Computed values

copper ruthenium tantalum oxide (CuRuTaO6) in Pc was studied in r²SCAN+U, where its Cu 3d orbital occupancy per atom equals 9.1, its centroid of the occupied Cu 3d PDOS (E_VBM = 0) equals -3.67 eV, its Ru 4d orbital occupancy per atom equals 5.5, its centroid of the occupied Ru 4d PDOS (E_VBM = 0) equals -4.16 eV, its Ta 5d orbital occupancy per atom equals 2.3 and its centroid of the occupied Ta 5d PDOS (E_VBM = 0) equals -4.41 eV.

Within DFT-r2SCAN, lanthanum iridium germanide (LaIrGe) in P63/mmc is found to have a V/N of 22.5 A^3/atom.

Within DFT-r2SCAN, TaPd7 intermetallic in I4/mmm is found to have an avg. Bader vol. (Ta) of 12.5 Å³ and an avg. Bader vol. (Pd) of 15.5 Å³.

Zr3I2Br4 in P3m1 was studied in r²SCAN + SOC, where its spin-orbit-induced spin splitting in the valence band equals 100 meV and its conduction band spin-splitting energy equals 10 meV.

SrMgNi4 intermetallic in F-43m was studied in DFT-r2SCAN, where its site-averaged Ni spin moment (incl. induced contributions) equals 0.36 Bohr magnetons.

titanium iron boride (TiFe2B4) in Immm was studied in DFT-r2SCAN, where its C11 equals 578 GPa, its C12 equals 106 GPa, its C13 equals 71.2 GPa, its C22 equals 365 GPa, its C23 equals 71.0 GPa and its C33 equals 533 GPa.

Within DFT-HSE06, Ag2CrH2F8 in C2/m is found to have a theoretical VBM–CBM gap of 0.00 eV.

CrHP2O7·7H2O in P-1 was studied in r²SCAN+U+rVV10 shifted to the HSE06 gap, where its refractive index at 589 nm for light polarized at 55° to b equals 1.54, its n(589 nm) at 41° from c equals 1.55 and its refractive index n at 20° from [100] (λ = 589 nm) equals 1.57.